Simulation summary

Formula	Symmetry	Case	Method	Remark	Result
β-trisilicon tetranitride	P6₃/m	P_Si-P_Si associate, overall spin moment 0 μB when the defect charge is 0, 1 μB when it is -1	HSE06 + one-dimensional multiphonon theory	it has rearranged away from the named sites; one charge is never the lowest (negative U); from an extrapolated curve; such values missed their lab check badly, and real capture can be far faster	direct NMP electron capture cross section, 300 K, charge state 0 1.7e-16 cm²; direct NMP electron capture cross section, 150 K, charge state 0 1.5e-16 cm²; direct NMP electron capture cross section, 450 K, charge state 0 2.4e-16 cm²; direct multiphonon electron capture coefficient at room temperature for the defect in charge state 0 2.4e-09 cm³/s; local Arrhenius activation energy of the electron-capture cross-section σ_n at about 300 K, trap charge 0 before capture 0.02 eV
4H-carborundum	-	P_Si-v_C associate, on a hexagonal Si lattice site and a quasi-cubic C lattice site, total spin moment 1 μB in the 0 charge state and 0 μB in the -1 charge state	r2SCAN + one-dimensional multiphonon theory with HSE06 coupling	such values missed their lab check badly, and real capture can be far faster	direct NMP electron capture cross section, 300 K, charge state 0 7e-15 cm²
elemental silicon-I	-	C_Si-Clᵢ associate, spin-polarized, total moment 1 μB at charge state 0 and 0 μB at charge state -1, not the lowest-energy structure but a metastable one at charge state -1	DD-r2SCAN + one-dimensional multiphonon theory with HSE06 coupling	one charge would lose its carrier to a band; such values missed their lab check badly, and real capture can be far faster	direct NMP electron capture cross section, 300 K, charge state 0 1e-15 cm²
monoclinic hafnium dioxide	P2₁/c	Lu_Hf-v_O associate, O site with Hf coordination number 3 and average bond distance 2.08 Å, supercell moment 1 μB for charge 0, 0 μB for charge -1	DD-r2SCAN + one-dimensional multiphonon theory with HSE06 coupling	such values missed their lab check badly, and real capture can be far faster	direct NMP electron capture cross section, 300 K, charge state 0 4.7e-17 cm²
rutile titania	P4₂/mnm	point defect Mo_Ti, overall spin moment 1 μB when the defect charge is +1, 2 μB when it is 0	HISS + one-dimensional multiphonon theory with HSE06 coupling	depends on the cell's size; from an extrapolated curve; other routes probably dominate; such values missed their lab check badly, and real capture can be far faster	direct NMP electron capture cross section, 300 K, charge state +1 1.9e-17 cm²
alpha-quartz silicon dioxide	-	B_Si-P_Si associate, spin-polarized, total moment 1 μB at charge state -1 and 0 μB at charge state -2, not the lowest-energy structure but a metastable one at charge state -2	r2SCAN + one-dimensional multiphonon theory with HSE06 coupling	one charge is never the lowest (negative U); the pair isn't bound at some charges; the repulsion is overstated; such values missed their lab check badly, and real capture can be far faster	direct NMP electron capture cross section, 300 K, charge state -1 5.4e-21 cm²
wurtzite gallium(III) nitride	-	P_N-Hᵢ associate, spin-polarized, total moment 1 μB at charge state 0 and 0 μB at charge state -1, not the lowest-energy structure but a metastable one at charge state 0	HSE06 + one-dimensional multiphonon theory	one charge is never the lowest (negative U); such values missed their lab check badly, and real capture can be far faster	direct NMP electron capture cross section, 300 K, charge state 0 7.5e-15 cm²; direct NMP electron capture cross section, 150 K, charge state 0 6.8e-15 cm²; direct NMP electron capture cross section, 450 K, charge state 0 8.2e-15 cm²; direct multiphonon electron capture coefficient at room temperature for the defect in charge state 0 1.9e-07 cm³/s; local Arrhenius activation energy of the electron-capture cross-section σ_n at about 300 K, trap charge 0 before capture 0.01 eV
zincblende gallium(III) arsenide	-	As_Ga-Hᵢ associate, overall spin moment 1 μB when the defect charge is 0, 0 μB when it is -1	HSE06 + one-dimensional multiphonon theory	one charge is never the lowest (negative U); such values missed their lab check badly, and real capture can be far faster	direct NMP electron capture cross section, 300 K, charge state 0 4e-15 cm²; direct NMP electron capture cross section, 150 K, charge state 0 2.3e-15 cm²; direct NMP electron capture cross section, 450 K, charge state 0 4.9e-15 cm²; direct multiphonon electron capture coefficient at room temperature for the defect in charge state 0 1.9e-07 cm³/s; local Arrhenius activation energy of the electron-capture cross-section σ_n at about 300 K, trap charge 0 before capture 0.02 eV
indium gallium zinc oxide	P2/m	Mg_Zn-N_O associate, ordered cation arrangement, at the O site with 2 Ga and 2 Zn nearest neighbours, mean distance 1.99 Å, net magnetization 1 μB in charge state +2 and 0 μB in charge state +1, metastable structure in charge state +1	HSE06 + one-dimensional multiphonon theory	one charge is never the lowest (negative U); the pair isn't bound at some charges; such values missed their lab check badly, and real capture can be far faster	hole capture cross-section σ_p at room temperature via direct multiphonon emission, defect charge q = +1 before capture 6.5e-19 cm²; hole capture cross-section σ_p at 150 K via direct multiphonon emission, defect charge q = +1 before capture 6.9e-20 cm²; hole capture cross-section σ_p at 450 K via direct multiphonon emission, defect charge q = +1 before capture 1.7e-18 cm²; C_p (300 K, direct multiphonon capture, defect charge q = +1 before capture) 5.3e-12 cm³/s; thermal activation energy of σ_p near 300 K, hole capture by the defect in charge state +1 0.07 eV
tetragonal strontium titanium oxide	-	point defect Cr_Ti, overall spin moment 2 μB when the defect charge is 0, 3 μB when it is -1	DD-r2SCAN + one-dimensional multiphonon theory with HSE06 coupling	the carrier changes its orbital on the way; depends on the cell's size; may include a distortion of the host itself; such values missed their lab check badly, and real capture can be far faster	direct NMP electron capture cross section, 300 K, charge state 0 1.9e-18 cm²
β-gallia	-	Ti_Ga-v_O associate, Ga site with 6 O neighbours at a mean 2.00 Å and O site with 3 Ga neighbours at a mean 1.87 Å, magnetic moment 0 μ_B at q = +1 and 1 μ_B at q = 0	DD-r2SCAN + one-dimensional multiphonon theory with HSE06 coupling	the pair isn't bound at some charges; from an extrapolated curve; such values missed their lab check badly, and real capture can be far faster	direct NMP electron capture cross section, 300 K, charge state +1 1.3e-14 cm²
wurtzite AlN	P63mc	Ge on Al's site next to a vacancy of N, net spin 1 μB at charge -1 and 0 μB at charge -2, in a metastable form at charge -1	DD-r2SCAN + one-dimensional multiphonon theory with HSE06 coupling	one charge is never the lowest (negative U); a lower electronic state was found; other routes probably dominate; depends on where the coupling is taken; such values missed their lab check badly, and real capture can be far faster	direct NMP electron capture cross section, 300 K, charge state -1 6.3e-22 cm²
monoclinic ZrO2	P21/c	N on O's site, on the O site with 3 Zr neighbours at a mean 2.09 Å, net spin 0 μB at charge +3 and 1 μB at charge +2, in a metastable form at charge +3	HSE06 + one-dimensional multiphonon theory	one charge is never the lowest (negative U); a lower electronic state was found; the host also self-traps holes; the repulsion is overstated; such values missed their lab check badly, and real capture can be far faster	hole capture cross-section σ_p at room temperature via direct multiphonon emission, defect charge q = +2 before capture 1.3e-19 cm²; hole capture cross-section σ_p at 150 K via direct multiphonon emission, defect charge q = +2 before capture 3.3e-21 cm²; hole capture cross-section σ_p at 450 K via direct multiphonon emission, defect charge q = +2 before capture 8e-19 cm²; C_p (300 K, direct multiphonon capture, defect charge q = +2 before capture) 8.3e-13 cm³/s; thermal activation energy of σ_p near 300 K, hole capture by the defect in charge state +2 0.13 eV
B4 zinc(II) oxide	-	point defect Ir_Zn, overall spin moment 1 μB when the defect charge is +2, 2 μB when it is +1	HSE06 + one-dimensional multiphonon theory	such values missed their lab check badly, and real capture can be far faster	direct NMP electron capture cross section, 300 K, charge state +2 1.3e-13 cm²; direct NMP electron capture cross section, 150 K, charge state +2 3.2e-13 cm²; direct NMP electron capture cross section, 450 K, charge state +2 7.7e-14 cm²; direct multiphonon electron capture coefficient at room temperature for the defect in charge state +2 3.2e-06 cm³/s; local Arrhenius activation energy of the electron-capture cross-section σ_n at about 300 K, trap charge +2 before capture -0.03 eV
sapphire (aluminium oxide)	-	point defect Agᵢ, overall spin moment 1 μB when the defect charge is +2, 0 μB when it is +1	HSE06 + one-dimensional multiphonon theory	the same atoms are lower as another defect; from an extrapolated curve; other routes probably dominate; depends on where the coupling is taken; such values missed their lab check badly, and real capture can be far faster	hole capture cross-section σ_p at room temperature via direct multiphonon emission, defect charge q = +1 before capture 3.1e-22 cm²; hole capture cross-section σ_p at 150 K via direct multiphonon emission, defect charge q = +1 before capture 3.6e-23 cm²; hole capture cross-section σ_p at 450 K via direct multiphonon emission, defect charge q = +1 before capture 9.3e-22 cm²; C_p (300 K, direct multiphonon capture, defect charge q = +1 before capture) 2.4e-15 cm³/s; thermal activation energy of σ_p near 300 K, hole capture by the defect in charge state +1 0.07 eV